First-principles data

Be1 Li1 Si1 in No. 194 / a learned potential, on a structure that the potential relaxed and DFT didn't / V_MLIP (MLIP-relaxed geometry, not DFT-relaxed) 12.43 Å³/atom / MLIP formation energy (MLIP-relaxed structure, no DFT relaxation) -0.012 eV atom⁻¹ / ML-potential decomposition energy (negative if stable, structure relaxed by the potential and not by DFT) 135 meV atom⁻¹
NiAs-type magnesium selenide / a calculation of effective masses (r²SCAN on HSE06's structure, without spin-orbit coupling) / r²SCAN mean hole effective mass m_h* 1.47 m0 / electron density-of-states effective mass 0.60 m0 / effective electron mass m_n* in the direction of lowest mass 0.29 m0 / m*_e along the heaviest axis 0.44 m0 / interband spacing to the next-higher band at the electron band edge 4.62 eV / valence-band DOS effective mass 3.24 m0
Be1 Bi1 Li1 in No. 62 / r²SCAN+rVV10 / atomic volume 18.9 Å³/atom
Os2 P2 Sr1 in No. 139 / isotropic Eliashberg theory in PBEsol / isotropic Eliashberg T_c 0.5 K
Cu2 O5 Sr2 in No. 55 / r2SCAN / volumetric mass density 5.75 g/cm^3 / ΔE vs. competing phases 55 meV atom⁻¹ / cohesive energy of the solid 4.61 eV atom⁻¹ / N(E_F) 0.24 per eV per atom
Lu2CdS4 in Fd-3m / r2SCAN / net spin moment 0.00 Bohr magnetons per atom
H4 Sn1 Th2 in No. 140 / r2SCAN / atomic volume 14.2 Å³/atom
Cu2Al2Si3P7 in C2 / PBEsol, at 300 K with vibrations / PBEsol volume at 300 K including vibrational effects 18.50 Å³/atom
Y6C2I7 in C2/m / r²SCAN+rVV10 / volumetric mass density 5.46 g/cm^3 / ΔE vs. competing phases -9 meV atom⁻¹ / cohesive energy of the solid 4.75 eV atom⁻¹ / N(E_F) 0.26 per eV per atom
Mg(ClO2)2 in C2/m / r²SCAN+rVV10 (remark: without LO-TO splitting) / highest-frequency Γ mode without LO–TO splitting 884 1/cm
BaPb3Bi4 in P4/mmm / r²SCAN+rVV10 / solar-weighted absorptance of a planar surface 27 % / plasmonic FOM (−Re ε/Im ε) at 800 nm 0.64
C2 K2 Ni1 in No. 164 / r²SCAN+rVV10 with independent particles and HSE06's gap, where absorption reaches 1 per μm / absorption onset (α = 1 μm⁻¹) 1.14 eV
As1 Au2 K5 O4 in No. 111 / r²SCAN+rVV10 / smallest principal effective mass of holes 0.34 m0 / valence-band DOS effective mass 1.29 m0 / VB1–VB2 splitting at the VBM 1.49 eV / closest approach in energy of the top valence band to the next lower band around the VBM 1.39 eV / energy separation between the VBM and the opposite-spin valence band edge 0.00 eV
La3PbH in Pm-3m / PBEsol with the coupling to phonons / electronic specific heat coefficient γ 39.78 mJ/(mol K²)
LiCo2P2 in I4/mmm / r2SCAN (remark: the magnetic order is undecided) / net spin moment 0.06 Bohr magnetons per atom
H1 Nb1 P4 Si2 in No. 194 / r²SCAN+rVV10 / static dielectric constant ε_0 11.2